Calculated properties

formula, case, theory, remark, "transition-state level, with the zero of energy at the separated reactants [eV]", "transition-state destabilization by the inhibitor (positive if raised), inhibited minus uninhibited surface at their respective best sites [eV]"
a-HfO2 with an OH site density of 6.7 sites/nm², "reaction O-H* + MoCl5 → O-MoCl4* + HCl at a full inhibitor layer of bis(dimethylamino)dimethylsilane (bound by SiMe2(NMe2)2 + H* → SiC4H12N* + C2H7N; 1.7 per nm²), less one molecule per cell,, 1.19 nm² cell", HSE06-D3(BJ)//r2SCAN+rVV10, not checked against measurements; an unconfirmed saddle; one patch of a glass that a learned potential made, -1.82, 0.54